First-principles data

We ran r2SCAN+rVV10 on amorphous Ti66Hf14Ta14Zr6 oxide (remark: a learned potential made the glass) and found that its mass density ρm is 5.536 g/cc, its modulus of elasticity in tension is 132 GPa, its average cation coordination number is 5.89, its mean bond length is 1.986 Å and its formation energy E_f is -3.35 eV atom⁻¹.
We ran r2SCAN+rVV10 on non-crystalline 43.9B₂O₃·56.1ZnO (remark: a learned potential made the glass) and found that its mass density ρm is 3.404 g/cc, its modulus of elasticity in tension is 58.5 GPa, its average cation coordination number is 3.68, its mean bond length is 1.674 Å and its formation energy E_f is -2.21 eV atom⁻¹.
We ran r2SCAN with HSE06's shift on amorphous Sn71Zn18Ga11 oxide (remark: a learned potential made the glass) and found that its computed optical band gap (Tauc) is 2.28 eV and its index of refraction at 633 nm is 2.061.
We ran r2SCAN with HSE06's shift on amorphous Ta40Zr39La21 oxide (remark: a learned potential made the glass) and found that its computed optical band gap (Tauc) is 4.96 eV and its index of refraction at 633 nm is 2.132.
We ran r2SCAN meta-GGA on non-crystalline 79.8HfO₂·12.4Al₂O₃·7.9MgO (remark: a learned potential made the glass) and found that its zero-frequency dielectric constant is 16.2.
When non-crystalline 39.9La₂O₃·60.1SrO is calculated with r2SCAN+rVV10 (remark: a learned potential made the glass), the mass density ρm is 5.331 g/cc, the modulus of elasticity in tension is 60.3 GPa, the average cation coordination number is 5.62, the mean bond length is 2.457 Å and the formation energy E_f is -3.33 eV atom⁻¹.
When non-crystalline 76.5SiO₂·23.5Y₂O₃ is calculated with r2SCAN+rVV10 (remark: a learned potential made the glass), the mass density ρm is 3.533 g/cc, the modulus of elasticity in tension is 82.5 GPa, the average cation coordination number is 4.95, the mean bond length is 1.970 Å and the formation energy E_f is -3.31 eV atom⁻¹.
When non-crystalline 90.1SiO₂·9.9Y₂O₃ is calculated with HSE06 hybrid DFT (remark: a learned potential made the glass), the computed electronic gap counting tail states is 5.93 eV.
We ran r2SCAN meta-GGA on glassy Si-Al-O-N (cation ratio Si:Al = 76:24, N/(N+O) = 0.19) (remark: a learned potential made the glass) and found that its zero-frequency dielectric constant is 5.56.
We ran r2SCAN+rVV10 on non-crystalline 66.7ZnO·30.8HfO₂·2.6Ga₂O₃ (remark: a learned potential made the glass) and found that its mass density ρm is 7.085 g/cc, its modulus of elasticity in tension is 107 GPa, its average cation coordination number is 4.83, its mean bond length is 2.028 Å and its formation energy E_f is -2.40 eV atom⁻¹.
When non-crystalline 56.7Al₂O₃·33.3HfO₂·10Nb₂O₅ is calculated with r2SCAN meta-GGA (remark: a learned potential made the glass), the zero-frequency dielectric constant is 13.9.
We ran r2SCAN+rVV10 on amorphous Sb15Ge13Te48Se24 (remark: a learned potential made the glass) and found that its mass density ρm is 5.314 g/cc, its modulus of elasticity in tension is 19.0 GPa, its ⟨CN⟩ is 2.52, its mean bond length is 2.669 Å and its formation energy E_f is -0.0376 eV atom⁻¹.
We ran r2SCAN+rVV10 on non-crystalline 52ZrO₂·35HfO₂·13Ta₂O₅ (remark: a learned potential made the glass) and found that its mass density ρm is 7.357 g/cc, its modulus of elasticity in tension is 131 GPa, its average cation coordination number is 6.40, its mean bond length is 2.097 Å and its formation energy E_f is -3.52 eV atom⁻¹.
When amorphous Al50Si30Ta20 oxide is calculated with HSE06 hybrid DFT (remark: a learned potential made the glass), the computed electronic gap counting tail states is 5.02 eV.
When amorphous Fe59B32Cr9 is calculated with r2SCAN meta-GGA (remark: a learned potential made the glass), the mass density ρm is 7.010 g/cc, the ⟨CN⟩ is 11.9, the mean bond length is 2.407 Å and the formation energy E_f is 0.000622 eV atom⁻¹.
When non-crystalline 84.4HfO₂·11.5TiO₂·4.2La₂O₃ is calculated with r2SCAN with HSE06's shift (remark: a learned potential made the glass), the computed optical band gap (Tauc) is 4.42 eV and the index of refraction at 633 nm is 2.099.
We ran r2SCAN with HSE06's shift on amorphous Sn38Al34Zn28 oxide (remark: a learned potential made the glass) and found that its index of refraction at 633 nm is 1.923.
When non-crystalline La₀.₄₄Zr₀.₃₅Al₀.₂₁O₀.₆₇N₀.₆₇ is calculated with r2SCAN meta-GGA (remark: a learned potential made the glass), the zero-frequency dielectric constant is 24.5.
We ran r2SCAN with HSE06's shift on non-crystalline Ge₂₇Sb₁₈Te₅₅ (remark: a learned potential made the glass) and found that its index of refraction at 1550 nm is 4.708.
We ran r2SCAN+rVV10 on non-crystalline Ge₄₈As₁₃Te₃₉ (remark: a learned potential made the glass) and found that its mass density ρm is 5.424 g/cc, its modulus of elasticity in tension is 32.9 GPa, its ⟨CN⟩ is 3.11, its mean bond length is 2.619 Å and its formation energy E_f is 0.0823 eV atom⁻¹.
When non-crystalline 42.8HfO₂·41.6ZrO₂·15.6Y₂O₃ is calculated with r2SCAN+rVV10 (remark: a learned potential made the glass), the mass density ρm is 6.823 g/cc, the modulus of elasticity in tension is 134 GPa, the average cation coordination number is 6.49, the mean bond length is 2.172 Å and the formation energy E_f is -3.74 eV atom⁻¹.
When non-crystalline 53.2In₂O₃·27Ga₂O₃·19.8GeO₂ is calculated with r2SCAN with HSE06's shift (remark: a learned potential made the glass), the index of refraction at 633 nm is 2.015.
We ran r2SCAN+rVV10 on non-crystalline 56.4HfO₂·33.1TiO₂·10.5Y₂O₃ (remark: a learned potential made the glass) and found that its mass density ρm is 7.094 g/cc, its modulus of elasticity in tension is 132 GPa, its average cation coordination number is 6.28, its mean bond length is 2.110 Å and its formation energy E_f is -3.64 eV atom⁻¹.
When non-crystalline 44.4ZrO₂·32.1HfO₂·14.2Nb₂O₅·9.3Y₂O₃ is calculated with r2SCAN+rVV10 (remark: a learned potential made the glass), the mass density ρm is 6.455 g/cc, the modulus of elasticity in tension is 129 GPa, the average cation coordination number is 6.56, the mean bond length is 2.127 Å and the formation energy E_f is -3.52 eV atom⁻¹.
When amorphous Zr90Ge5Te5 oxide is calculated with r2SCAN meta-GGA (remark: a learned potential made the glass), the zero-frequency dielectric constant is 21.9.
We ran r2SCAN+rVV10 on non-crystalline Si₀.₈₁B₀.₁₉O₁.₇₃₉N₀.₁₁₁ (remark: a learned potential made the glass) and found that its mass density ρm is 2.218 g/cc, its modulus of elasticity in tension is 60.8 GPa, its average cation coordination number is 3.78, its mean bond length is 1.591 Å and its formation energy E_f is -2.73 eV atom⁻¹.
We ran r2SCAN+rVV10 on non-crystalline Ge₁₉Sb₂₁Te₆₀ (remark: a learned potential made the glass) and found that its mass density ρm is 5.625 g/cc, its modulus of elasticity in tension is 21.4 GPa, its ⟨CN⟩ is 2.76, its mean bond length is 2.802 Å and its formation energy E_f is 0.0259 eV atom⁻¹.
We ran r2SCAN with HSE06's shift on non-crystalline 58.7In₂O₃·23.8SiO₂·17.5SnO₂ (remark: a learned potential made the glass) and found that its index of refraction at 633 nm is 2.022.
When amorphous Zr53Al47 oxide is calculated with r2SCAN+rVV10 (remark: a learned potential made the glass), the mass density ρm is 4.610 g/cc, the modulus of elasticity in tension is 151 GPa, the average cation coordination number is 5.70, the mean bond length is 2.014 Å and the formation energy E_f is -3.47 eV atom⁻¹.
When a-Ni₇₂Co₅Si₂₃ is calculated with r2SCAN meta-GGA (remark: a learned potential made the glass), the mass density ρm is 7.931 g/cc, the ⟨CN⟩ is 12.1, the mean bond length is 2.471 Å and the formation energy E_f is -0.258 eV atom⁻¹.
We ran r2SCAN meta-GGA on non-crystalline 92HfO₂·8MgO (remark: a learned potential made the glass) and found that its zero-frequency dielectric constant is 19.0.
When non-crystalline 23.5Ta₂O₅·40.7ZrO₂·35.8TiO₂ is calculated with r2SCAN+rVV10 (remark: a learned potential made the glass), the mass density ρm is 6.248 g/cc, the modulus of elasticity in tension is 114 GPa, the average cation coordination number is 6.04, the mean bond length is 2.028 Å and the formation energy E_f is -3.29 eV atom⁻¹.